DFT results

- pristine CoSi2(111) terminated by a complete Si–Co–Si triple layer, C atom (bonded to 3 H and C; one of 3 alike) of intact adsorbed tBuOH, surface coverage 0.91 nm⁻²: r2SCAN ΔSCF on r2SCAN+rVV10 geometries (remark: not checked against measurements) initial-state part of the C 1s shift (relative to C bonded to 3 H and C in gaseous tBuOH, after adding the adsorbate-free surface's work function) 1.64 eV
- carbon (No. 227), v(C)–Al(C) complex, charge +1, atom: C with 4 C at 1.51 to 1.55 Å, 2.7 Å from the defect: r2SCAN ΔSCF (remark: such values missed their lab check; one k-point can split like atoms by about 0.3 eV) initial-state term of ΔE_B(C 1s) (defective minus perfect crystal) 0.67 eV
- clean TiN(100) slab, C atom (bonded to 3 H and Zn; one of 2 alike) of intact adsorbed ZnMe2, surface coverage 0.86 nm⁻²: r2SCAN ΔSCF on r2SCAN+rVV10 geometries (remark: not checked against measurements) initial-state part of the C 1s shift (relative to C bonded to 3 H and Zn in gaseous ZnMe2, after adding the adsorbate-free surface's work function) -0.11 eV
- hydroxyl-terminated hexagonal La2O3(0001) with a surface OH density of 10.0 nm⁻², C atom (in CH3AlCl; bonded to 3 H and Al) of the adsorbed product of the step O-H* + AlMe2Cl → O-AlMeCl* + CH4, surface coverage 0.83 nm⁻²: r2SCAN ΔSCF on r2SCAN+rVV10 geometries (remark: not checked against measurements; one of several forms of this termination; the surface is metastable, as it has a lower form; the product may have lower forms) C 1s initial-state shift with respect to C bound to 3 H and Al in the gas-phase AlMe2Cl molecule -1.36 eV
- adsorbate-free cubic-phase TaN(100) with structural distortion, C atom (bonded to H, O and 2 C; one of 4 alike) of intact adsorbed Ti(OiPr)4, surface coverage 0.65 nm⁻²: r2SCAN ΔSCF on r2SCAN+rVV10 geometries (remark: not checked against measurements; the thin slab distorts; the surface is metastable, as it has a lower form; the slab is probably too thin, so it may be 0.4 eV off) initial-state part of the C 1s shift (relative to C bonded to H, O and 2 C in gaseous Ti(OiPr)4, after adding the adsorbate-free surface's work function) 0.76 eV
- hydroxylated (-111) face of monoclinic-phase HfO2 bearing 2.3 terminal and 2.3 bridging OH groups per square nanometer, C atom (in C5H12CuSi; bonded to H, C, Si and Cu) of the adsorbed product of the step O-H* + Cu(hfac)(vtms) → O-Cu(vtms)* + Hhfac (vtms = vinyltrimethylsilane), surface coverage 0.76 nm⁻²: r2SCAN ΔSCF on r2SCAN+rVV10 geometries (remark: not checked against measurements; the product may have lower forms) initial-state part of the C 1s shift (relative to C bonded to H, C, Si and Cu in gaseous Cu(hfac)(vtms)) 0.07 eV
- Ru(0001) slab with H adatoms in threefold fcc sites at full monolayer coverage, C atom (bonded to 2 H and 2 C) of intact adsorbed (3-aminopropyl)triethoxysilane, surface coverage 0.63 nm⁻²: r2SCAN ΔSCF on r2SCAN+rVV10 geometries (remark: not checked against measurements; at best metastable, as a reacted form is lower) initial-state part of the C 1s shift (relative to C bonded to 2 H and 2 C in gaseous APTES, after adding the adsorbate-free surface's work function) 1.41 eV
- clean Cu2O(111) slab, C atom (bonded to O and Mo, and to Cu of the surface) of intact adsorbed Mo(CO)6, surface coverage 0.81 nm⁻²: r2SCAN ΔSCF on r2SCAN+rVV10 geometries (remark: not checked against measurements; another termination may be more stable; the surface is metastable, as it has a lower form; partly dissociated, with a bond stretched by over 18%; includes a rearrangement of the slab; a bond of the surface opens) initial-state part of the C 1s shift (relative to C bonded to O and Mo in gaseous hexacarbonylmolybdenum) 0.42 eV
- bare Al(111), C atom (in C6H18HfN3; bonded to 3 H and N; one of 6 alike) of the adsorbed product of the step Hf(NMe2)4 → Hf(NMe2)3* + NMe2*, coverage 0.91 per nm²: r2SCAN ΔSCF on r2SCAN+rVV10 geometries (remark: not checked against measurements; the product may have lower forms) initial-state part of the C 1s shift (relative to C bonded to 3 H and N in gaseous Hf(NMe2)4, a mean over 8 such atoms, after adding the adsorbate-free surface's work function) 0.87 eV